| Formula | Symmetry | Theory | Modulus of rigidity (G) [GPa] | Elastic modulus [GPa] |
|---|---|---|---|---|
| Al4NiCo2 | I4/mmm, No. 139 | r2SCAN | 91 | 226 |
| W3V4Ti | P-4m2, No. 115 | LDA | 51 | 143 |